Calculated properties

| Compound | Symmetry | Case | Method | Computed band gap [eV] |
|---|---|---|---|---|
| LaPdIn (10-10) | No. 189 | 6.6 Å film | r²SCAN+SOC | 0.00 |
| TiNiAl2 | - | (001) surface slab, about 12 Å thick (on the ordered crystal's own axes), with Ag for the outermost Al | HSE | 0.00 |
| CaBe2Ge2-type CeNi2As2 | - | - | HSE | 0.00 |
| MgHgS2 (010) | No. 26 | 21.0 Å film | vdW-DF | 1.70 |
| Ru5PdGa6 (001) | No. 71 | 12.7 Å film | HSE12s | 0.00 |
| Sn6AsTe3S2 | C2/m | - | HSE | 0.00 |
| SnGe | No. 194 | - | SCAN | 0.00 |
| Al2GeS (110) | No. 122 | 3.9 Å film | GW (G0W0@r²SCAN) | 3.11 |
| LiSrZnF6 | No. 149 | - | DFT-LDA | 0.00 |
| Sc2Rh4ZnSn | R-3m | - | HSE | 0.00 |
| InGa4P4As | No. 8 | - | HSE | 2.03 |
| CeSeCl | P4/nmm | - | GAM | 0.00 |
| Nb8Mo (110) | No. 139 | 13.8 Å film | r²SCAN+SOC | 0.00 |
| Ca2CdBi2 (100) | No. 36 | 9.5 Å film | HISS | 0.77 |
| Cs2IrOCl5 (001) | No. 63 | 12.9 Å film | HSE | 2.65 |
| TaW4Mo4 (100) | No. 139 | 18.9 Å film | HSE | 0.00 |
| Nb2V3Tl | No. 38 | - | HISS+SOC | 0.00 |
| KEuPdO3 (100) | No. 12 | 18.9 Å film | GGA-PBEsol | 0.00 |
| Ti2GeN (11-20) | No. 166 | 7.5 Å film | HSE | 0.00 |
| La4Cu2O (100) | No. 139 | 9.8 Å film | HISS | 0.00 |
| WMoSiGe3 (010) | No. 8 | 9.8 Å film | vdW-DF3-opt2 | 0.00 |
| YZrAs (100) | No. 129 | 6.1 Å film | HSE | 0.00 |
| BeZn2Se2Te (11-20) | No. 156 | 9.9 Å film | HSE | 2.86 |
| InGa2P2Sb (010) | No. 8 | 6.2 Å film | sX-LDA | 0.71 |